{"formula": "Ni-Mn-Fe compound Ni₆MnFe₅", "sg": "No. 8", "xc": "DFT-r2SCAN", "remark": "doubtful: the reference from which the result counts may be unsound", "formation energy referenced to the P2/m phases of NiFe and NiMn [meV atom⁻¹]": 10.55}